DFT results

PBE+D3(BJ) predicts that a (112̄0)-oriented surface of rhombohedral cesium hexafluorobismuthate (space group R3̄, #148) (12.4 Å film) (remark: doubtful: it includes the strain energy of another functional's geometry) has a surface energy of 0.17 J/m2.

DFT-PBEsol predicts that a (112̄0)-oriented surface of beta-sodium disulfide (space group P6₃/mmc, #194) (11.2 Å film) has a surface energy of 0.43 J/m2.

MACE-MPA-0 (machine-learned potential) predicts that a (112̄0)-oriented surface of EuGe2-type calcium disilicide (5.8 Å film) has a surface energy of 0.79 J/m2.

DFT-PBE predicts that a (110)-oriented surface of tetragonal HfZrC₂ (space group P4/mmm, #123) (9.4 Å film) has a surface energy of 1.70 J/m2.

PET-OMat-S (machine-learned potential) gives a (100)-oriented surface of monoclinic AuIn₄ (space group C2/m, #12) (9.2 Å film) a surface energy of 0.35 J/m2.

DFT-PBEsol predicts that the (111) surface of Cs2SnI6 (space group Fm-3m) (20.0 Å film) has a surface energy of 0.06 J/m2.

DFT-r2SCAN gives a (001)-oriented surface of monoclinic W₃Ge₂Si₄ (space group C2/m, #12) (13.7 Å film) (remark: doubtful: it includes the strain energy of another functional's geometry) a surface energy of 2.07 J/m2.

PET-OMAD-S (machine-learned potential) predicts that a (001)-oriented surface of monoclinic AgAl₃ (space group C2/m, #12) (14.4 Å film) has a surface energy of 0.97 J/m2.

MEAM (force field) predicts that a (110)-oriented surface of tetragonal CoNi (space group P4/mmm, #123) (3.5 Å film) has a surface energy of 1.92 J/m2.

DFT (LDA) predicts that a (110)-oriented surface of zinc blende cadmium sulphide (8.4 Å film) has a surface energy of 0.59 J/m2.

DFT-PBE gives a (101̄1)-oriented surface of rhombohedral bismuth (7.5 Å film) a surface energy of 0.24 J/m2. Experimentally, Bi (phase not stated) has a mean surface energy of 0.5 J/m² (513 K).

DFT (LDA) gives the (001) surface of InBi (space group P4/nmm) (10.0 Å film) (remark: doubtful: it includes the strain energy of another functional's geometry) a surface energy of 0.33 J/m2.

DFT-r2SCAN predicts that a (112̄0)-oriented surface of rhombohedral Si₅CGe₄ (space group R3m, #160) (5.6 Å film) (remark: doubtful: it includes the strain energy of another functional's geometry) has a surface energy of 0.97 J/m2.

DFT-r2SCAN predicts that a (010)-oriented surface of monoclinic HfZrN₂ (space group C2/m, #12) (6.4 Å film) has a surface energy of 2.56 J/m2.

DFT (LDA) predicts that the (001) surface of eta-AuSn4 (space group Ccce) (6.7 Å film) (remark: doubtful: it includes the strain energy of another functional's geometry) has a surface energy of 0.58 J/m2.

DFT (LDA) gives a (001)-oriented surface of chlorargyrite (silver(I) chloride) (16.3 Å film) (remark: doubtful: it includes the strain energy of another functional's geometry) a surface energy of 0.36 J/m2.

PBE+D3(BJ) predicts that a (001)-oriented surface of cubic sodium hexafluorophosphate (space group Fm3̄m, #225) (11.7 Å film) (remark: doubtful: it includes the strain energy of another functional's geometry) has a surface energy of 0.16 J/m2.

DFT-PBE predicts that a (010)-oriented surface of arsenopyrite iron sulfarsenide (5.6 Å film) (remark: doubtful: it includes the strain energy of another functional's geometry) has a surface energy of 1.13 J/m2.

PET-OMat-S (machine-learned potential) gives a (101)-oriented surface of tetragonal Cu₂GeSe₄ (space group I4̄2m, #121) (4.8 Å film) a surface energy of 0.25 J/m2.

DFT-r2SCAN predicts that the (10-10) surface of NbReSi (space group P-62m) (11.9 Å film) (remark: doubtful: it includes the strain energy of another functional's geometry) has a surface energy of 2.71 J/m2.

SevenNet-0 (machine-learned potential) gives a (112̄0)-oriented surface of trigonal NbMoCN (space group P3m1, #156) (4.4 Å film) a surface energy of 1.86 J/m2.

DFT (LDA) gives a (101̄0)-oriented surface of trigonal Co₂AlPb₂ (space group P3̄m1, #164) (6.9 Å film) a surface energy of 1.69 J/m2.

DFT-PBEsol gives a (0001)-oriented surface of α-cobalt (space group P6₃/mmc, #194) (5.9 Å film) a surface energy of 2.57 J/m2. As measured, Co (β (HCP), P63/mmc) has a mean surface energy of 2.1 J/m².

DFT-r2SCAN predicts that a (001)-oriented surface of beta-ruthenium tetraphosphide (11.7 Å film) (remark: doubtful: it includes the strain energy of another functional's geometry) has a surface energy of 1.55 J/m2.